At the rev-vdW-DF2 level, an ordered monolayer of the phosphonic acid C8H19O3P (R-PO(OH)2 → RPO3H* + ½ H2, R = octyl) on clean W(110) (coverage 3.54 molecules nm⁻², 1 per surface cell) shows a number of gauche defects in the chains of 0 per cell, a number of adsorbate–surface bonds averaged over the molecules of 2 per molecule and a mean O_ads–W_surf bond length of 2.14 Å.
At the rev-vdW-DF2 level, an ordered monolayer of the amine C10H6F17N (R-NH2 → RNH2*, R = 1H,1H,2H,2H-perfluorodecyl) on bare α-Al2O3(0001) (3.41 molecules per nm², 2 per cell) shows a number of gauche defects in the chains of 0 per cell, a number of adsorbate–surface bonds averaged over the molecules of 1 per molecule and a mean N_ads–Al_surf bond length of 2.03 Å.
At the rev-vdW-DF2 level, an ordered monolayer of the sulfonic acid C4H10O3S (R-SO3H → RSO3* + H*, R = butyl, H* on a surface anion) on (001) face of bare monoclinic WO<sub>3</sub> (coverage 1.84 molecules nm⁻², 1 per surface cell) (remark: protons moved, so the layer isn't quite the equation's product) shows a number of gauche defects in the chains of 0 per cell, a number of adsorbate–surface bonds averaged over the molecules of 1 per molecule and an adsorbate oxygen to surface tungsten bond length of 2.27 Å.
According to rev-vdW-DF2, an ordered monolayer of the amine C12H27N (R-NH2 → RNH2*, R = dodecyl) on clean TiO<sub>2</sub> anatase (101) (coverage 5.17 molecules nm⁻², 2 per surface cell) has a number of gauche defects in the chains of 0 per cell, a number of adsorbate–surface bonds averaged over the molecules of 1 per molecule and a mean N_ads–Ti_surf bond length of 2.33 Å.